We ran r2SCAN on Sb at the Si position (Sb$_{\mathrm{Si}}$) (9-fold site) in MoNbSi [P31m] (substituted fraction x = 1/9) and found that its lattice constant a is 6.978 Å, its lattice constant c is 3.348 Å, its mean distance from the doped site to its 9 nearest neighbours is 2.783 Å and its change in volume per atom is 2.088 %.

We ran r2SCAN on Mo$_2$VTiN$_4$ [P$\bar{6}$m2] and found that its lattice constant a is 2.815 Å, its lattice constant c is 11.08 Å, its density is 7.575 g/cm³, its mean distance to the nearest neighbour is 2.111 Å and its shortest distance between two atoms is 2.063 Å.